First-principles data

[r2SCAN with HSE06 band edges] orthorhombic MgZnO2 (space group Pmc2_1, orthorhombic), P dopant on an O site, ordered alloy, 2a site coordinated by 2 Mg and 2 Zn at an average distance of 1.98 Å (remark: this method missed its lab check on levels): zero phonon line (hole capture at charge -1) = 2.83 eV, relaxation energy (hole capture at charge -1) = 0.74 eV, mean phonon energy (hole capture at charge -1) = 47 meV, lower bound on the Huang Rhys factor (hole capture at charge -1) = 15.7, classical barrier to nonradiative capture (hole capture at charge -1) = 1.48 eV, emission width at 300 K (hole capture at charge -1) = 0.52 eV
[RPBE//r2SCAN+rVV10] alpha-AlF3 (01-12) slab with one surplus AlF3 formula unit on the surface, reaction Al(N2H4)* + 3 F* → AlF3(N2H4)(g) at the added Al atom (originally bonded to 5 F), 1.92 nm² slab cell (remark: not checked against measurements; a state may be metastable): desorption energy of the etch product = 1.51 eV
[RPBE//r2SCAN+rVV10] α-cristobalite SiO2(101) with 4.9 single silanols per nm², reaction OH* + CF3COOH → O2CCF3* + H2O (surface group's replacement), 1.63 nm² cell (remark: not checked against measurements; a higher saddle may lie on the way; the saddle covers only a later part of the step; the saddle covers only part of the step): reverse barrier (from the adsorbed products) = 0.83 eV
[r2SCAN on HSE06 geometries] ZnO, Li interstitial neighboring an Ag dopant on a Zn site, charge +1, spin 1/2, about Cs symmetry, nucleus: O with 1 Li at 1.83 Å, 3 Zn at 1.98 to 2.03 Å and 1 Ag at 2.38 Å, 2.38 Å from the atom with the most spin, mean of 2 alike (remark: in a test radical the isotropic part was over 25% off the all-electron value): isotropic ¹⁷O hyperfine coupling a = -18.2 MHz, axial ¹⁷O hyperfine coupling b (A∥ = a + 2b) = -13.0 MHz
[spin-polarized r2SCAN+rVV10 on geometries relaxed without spin] ferroelectric o-phase (Pca21) Hf0.5Zr0.5O2 (001) layer between two grounded Ti-terminated TiN (111) contacts, 8 cation planes thick, ordered alloy, rock-salt TiN strained to fit the film, abrupt single-domain model, polarization counted from cubic fluorite, polarized from bottom to top, with one added H atom between cation planes 6 and 7 from the bottom, one per 79 Å², neutral cell (remark: not checked against measurements; the film became distorted at an interface): formation energy of the added H (relative to H2 at 0 K, uncorrected) = -0.26 eV
[DFT (PBEsol)] Ge solute atom at the Σ3 (111) symmetric tilt grain boundary about [1-10] in fcc Rh, 1 solute atom per 0.75 nm² (remark: only its sign in r2SCAN was checked against measurements): Rice-Wang change in the work of separation per solute atom (negative if embrittling) (solute at its most stable site on either fracture surface) = -0.90 eV
[r2SCAN meta-GGA] hexagonal TaN (space group P-62m, hexagonal), Y diffusing by the vacancy mechanism, replacing tantalum, with a tantalum-site vacancy as its partner (remark: not checked against measurements; may not be converged with the cell's size): solute-vacancy binding energy (positive if they attract) = -0.37 eV
[r2SCAN meta-GGA] Pt2Al3 (space group P-3m1) (remark: not checked against measurements): bulk ballistic conductance per area at 300 K (along [1-210]) = 0.484 ×10¹⁵ S/m²
[ωB97M-V/SMD//B3LYP-D4] aqueous-phase scission of the gallium–nitrogen bond in Ga(OH)F(H2O)-NHGa(OH)2(H2O) (a molecular model for GaN) by HCl, pathway with the new ligand coordinating to the metal first, 3 additional explicit waters, preformed etchant complex at 1 mol/L (remark: this method missed its lab check; the metal has fewer neighbors than in many solids, so may react far more easily than its film; the metal may hold too few waters; ωB97M-V's barriers on metals are below measured ones; forms with a further bridge, which can be much lower, were left out): gas-phase electronic part of the Gibbs energy barrier at 25 °C = 49.8 kJ/mol, continuum solvation part of the Gibbs energy barrier at 25 °C = 12.3 kJ/mol, zero-point part of the Gibbs energy barrier at 25 °C = -7.4 kJ/mol, thermal enthalpy part of the Gibbs energy barrier at 25 °C = -1.0 kJ/mol, entropic (-TΔS) part of the Gibbs energy barrier at 25 °C = 1.5 kJ/mol
[r2SCAN ΔSCF] monoclinic HfO2, W interstitial, charge +4, atom: Hf with 7 O at 2.01 to 2.34 Å and 1 W at 2.51 Å, 2.5 Å from the defect (remark: such values missed their lab check, which had only other elements; the ground state's spin is unsure; the frozen core may make Hf's shifts 10 to 20% too large): core-level Hf 4f binding-energy shift (relative to the perfect crystal) = -0.19 eV, initial-state part of the Hf 4f shift (relative to the perfect crystal) = 0.16 eV, final-state (screening) part of the Hf 4f shift (relative to the perfect crystal) = -0.35 eV
[r2SCAN meta-GGA] alpha-Al2O3, Te dopant on an O site, most stable geometry for each charge state (remark: not checked against measurements): lowest principal value of the elastic dipole (positive if it expands the crystal) (charge 0) = 33.4 eV, middle principal value of the elastic dipole (positive if it expands the crystal) (charge 0) = 46.9 eV, highest principal value of the elastic dipole (positive if it expands the crystal) (charge 0) = 57.2 eV
[HSE06 hybrid DFT] near-interface V_C at the polar faces of 4H-SiC under nitrided SiO2, 1.3 Å into the 4H-SiC from interface 1, the Si face, (0001), of 4H-SiC against nitrided SiO2, at a site bonded to 4 Si (remark: one site in one model; the defect moves or rebonds away from this site; this method missed its lab check): effective correlation energy U (charge +1) = 0.28 eV, effective correlation energy U (charge 0) = 0.91 eV
[HSE06 on r2SCAN geometries] a-Ga-Zn-O (cation ratio Ga:Zn = 1:1), O atom (neighbours Ga at 1.90 Å (which has 4 O), Zn at 1.99 Å (4 O), Zn at 2.15 Å (5 O), Zn at 2.21 Å (4 O); 2.55 Å from the defect) at an O vacancy (charge 0; the missing O was bonded to 2 Ga and 1 Zn; nearest metals Zn at 1.5 Å, Ga at 1.6 Å, Ga at 2.5 Å, Zn at 3.0 Å and Ga at 3.3 Å) (remark: such values missed their lab check; a learned potential made the glass): quadrupole coupling C_Q of ¹⁷O = -4.88 MHz, field-gradient asymmetry η = 0.50
[PBEsol on rescaled r2SCAN geometries] hexagonal VSi2 (space group P6_222, hexagonal), S at a vacancy trap on the Si sublattice, S with 5 V and 7 Si neighbors, incl. vacancy formation, μ_S from H2S with H2 released, μ_Si from pure Si (remark: not checked against measurements): solution energy (without zero-point energy) = 0.84 eV, solution energy (with zero-point energy from r2SCAN) = 0.75 eV
[LAK on r2SCAN geometries] amorphous In-Ga-Zn oxide (In:Ga:Zn = 3:2:1), O atom (bonded to 2 In and 1 Ga; 3.55 Å from the defect) at an O vacancy (charge 0; the missing O was bonded to 2 In, 1 Ga and 1 Zn; nearest metals Ga at 1.5 Å, In at 2.1 Å, In at 2.6 Å, Zn at 2.9 Å and Zn at 3.0 Å) (remark: such values missed their lab check; a learned potential made the glass): quadrupole coupling C_Q of ¹⁷O = 3.96 MHz
[rev-vdW-DF2] CO2 adsorbed on Ir(211) with an O precoverage of 9.1 nm⁻², slab cell with a surface area of 1.09 nm² (remark: the layer has a lower arrangement that the search missed; the search may have missed a lower arrangement of the layer): net Bader charge on the adsorbate = -0.01 e, work function change on adsorption = -0.05 eV, highest harmonic wavenumber of the adsorbate = 2342 cm-1
[TASK] substitutional P_Si near the interface of HfO2 with an Si(001) substrate, 3.1 Å beneath the top (001) surface of Si in contact with HfO2, interface 1 (remark: one site in one model; shallow levels aren't counted): stable charge across the gap of Si = 1 e
[rev-vdW-DF2] bare Cu(111), band of the bend of CH bonded to two C and Cu (the 7th highest in wavenumber of 8 such; 2 modes per cell) at the reacting site after the step RuCp2 → Ru(C5H5)* + C5H5*, 0.9 nm² cell (remark: such values missed their lab check in r2SCAN+rVV10; the product may have lower forms): harmonic wavenumber (intensity-weighted mean) = 721 cm-1
[DD-PBE0 on HSE06 geometries] zircon-type ZrSiO4, H interstitial neighboring a La dopant on a Zr site, charge -1, spin 1/2, about C1 symmetry, nucleus: O with 1 Si at 1.60 Å and 2 Zr at 2.15 to 2.20 Å, 2.15 Å from the atom with the most spin (remark: this charge is never the stable one; the sign means little, as η is near 1): quadrupole coupling eQVzz/h of ¹⁷O = -2.73 MHz
[RPBE//rev-vdW-DF2] CH3CH2OH* → CH3CH2O* + H* on Ru(0001) precovered with 2.9 PF3/nm², slab cell with a surface area of 1.02 nm² (remark: any barrier to entering the layer is left out): energy of the transition state relative to the gas-phase reactant = 0.88 eV
[r2SCAN+rVV10] (Mg, Ti) co-doped layered hexagonal AlN with 8.33% Mg and 8.33% Ti on the cation sites, layers held flat, wz (0001) in-plane lattice, ε∥ = -2%, 1 SQS, Al40Mg4Ti4N48: effective coordination number of Al = 3.3, mean bond length of Al = 1.787 Å, effective coordination number of Mg = 3.6, mean bond length of Mg = 1.913 Å, effective coordination number of Ti = 3.7, mean bond length of Ti = 1.858 Å
[r2SCAN+rVV10] lone Sn atom adsorbed on Cl-covered Si(100)-2×1 (two Cl per dimer, one on each Si atom) (remark: this method missed its lab check on metal adatoms; one such structure, met by chance): adsorption energy from the free atom, once it has entered or rearranged the surface = -2.325 eV
[r2SCAN meta-GGA] cubic Ni3Al (space group Pm-3m, cubic), I at a vacancy trap on the Ni sublattice, I with 11 Ni and 1 Al neighbors, one Al leaving its site to form the antisite Al_Ni (remark: not checked against measurements; run without spin, though r2SCAN would give the crystal moments; the lowest interstitial has a host atom off its site, which may take a high barrier to reach; in the undisturbed crystal it would dissolve less, bind to vacancies much more strongly and perhaps move faster; the small cell strains the interstitial, raising its energy): binding energy of interstitial I to the vacancy (positive if they attract, without zero-point energy) = 5.13 eV, binding energy of interstitial I to the vacancy (positive if they attract, with zero-point energy) = 5.14 eV
[B2GP-PLYP-D3(BJ)//ωB97X-D3(BJ)] gas-phase ion-pair formation e⁻ + Sn(iPr)(NMe2)3 → Sn(iPr)(NMe2)2⁻ + NMe2⁺ (rearranged) + e⁻ (remark: not checked against measurements): thermochemical threshold energy at 0 K = 6.30 eV
[optB88-vdW//rev-vdW-DF2] NiCl adsorbate on the NiSi(111) slab with mixed Ni–Si termination and a pre-existing I adlayer of 5.2 atoms/nm², slab cell with a surface area of 1.16 nm² (remark: the same calculation in rev-vdW-DF2 missed its lab check on clean surfaces; the layer rearranges into a higher form than its reference, and a lower one may exist): formation energy (against Ni(s), HCl(g) and H2(g)) = -1.28 eV, change in adsorption energy from the clean surface (positive if weaker) = 0.63 eV
[r2SCAN molecular dynamics] a-InGaZnO4 with OH (reconstructed), OH → Cl at 3.4 nm⁻², recoil ejection of Zn from the surface, surface-normal outward recoil, Er = 14.59 eV, Zn with 3 Zn-O / 1 Zn-Cl bonds to the surface, 1.79 Å below the topmost atom, lateral cell 1.16 nm², 0 K, one trajectory (remark: a learned potential made the glass): angle of its flight from the normal (as the ZnO comes clear) = 36 degrees, kinetic energy of its lateral motion (as the ZnO comes clear) = 0.62 eV, kinetic energy of its rotation and vibration (as the ZnO comes clear) = 0.07 eV, kinetic energy of the slab (as the ZnO comes clear) = 2.13 eV, largest displacement in the slab (as the ZnO comes clear) = 1.28 Å
[HSE06 ΔSCF] HfO2/SiO2 bilayer on (110) silicon, Si atom (bonded to 4 O at 1.60 to 1.73 Å; 2.3 Å from the defect's centre; 1.1 Å into the amorphous SiO2 from the Si/SiO2 interface at the channel's lower face) at interstitial H (charge +1; 1.5 Å into the amorphous SiO2 from the Si/SiO2 interface at the channel's lower face) in a stack (remark: atoms' shifts narrowly missed their lab check; one small model of the interface; the frozen core made Si's shifts 12% too large in test molecules): core-level Si 2p binding-energy shift (relative to the same atom without the defect) = 1.12 eV
[HSE06 ΔSCF on r2SCAN geometries] GaP, H interstitial neighboring a vacant P site, charge +2, atom: P with 4 Ga at 2.30 to 2.41 Å, 3.9 Å from the defect (remark: such values missed their lab check, which had only other elements; one k-point can split like atoms by about 0.3 eV): core-level P 2p binding-energy shift (relative to the perfect crystal) = 0.75 eV
[ωB97X-D3(BJ)] gaseous Se(NH2)(OtBu), name: amido(tert-butoxo)selenium: Se-N distance = 1.802 Å, Se-O distance = 1.794 Å, N-Se-O angle = 104 degrees
[RPBE on rescaled r2SCAN geometries] orthorhombic IrSi (space group Pnma, orthorhombic), free-standing wire, 1.07 nm across and running along [001],, 40 atoms per unit cell, composition Ir20Si20, T = 300 K, transport along the wire axis (remark: not checked against measurements): ballistic conductance (Fermi level shifted by -0.2 eV) = 4.15 G₀, ballistic conductance (Fermi level shifted by -0.1 eV) = 3.36 G₀, ballistic conductance (Fermi level shifted by +0.1 eV) = 4.68 G₀, ballistic conductance (Fermi level shifted by +0.2 eV) = 3.82 G₀
[HSE06-D3(BJ) on r2SCAN+rVV10 geometries] one Br atom on a free-standing trigonal-prismatic (1H) MoS2 monolayer with one upper-plane S atom exchanged for O, at the transition state for permeation (remark: bonds of the sheet break open; new bonds form within the sheet): net spin moment = 1 μB, size of the largest atomic moment that opposes the main one (in its PAW sphere) = 0.67 μB, size of the largest atomic moment (in its PAW sphere) = 0.70 μB, calculated gap between the filled and empty levels at Γ (in a periodic sheet of 81 atoms) = 0.72 eV
[LAK on r2SCAN geometries] amorphous InGaZnO_x (In/Ga/Zn molar ratio 1/3/6), Zn atom (bonded to 4 O; to 5 O without the defect; 2.54 Å from the defect) at an O vacancy (charge 0; the missing O was bonded to 1 Ga and 3 Zn; nearest metals Ga at 1.4 Å, Zn at 1.7 Å, Zn at 1.8 Å, Zn at 2.5 Å and Zn at 3.5 Å) (remark: such values missed their lab check; a learned potential made the glass): quadrupole coupling C_Q of ⁶⁷Zn = 14.2 MHz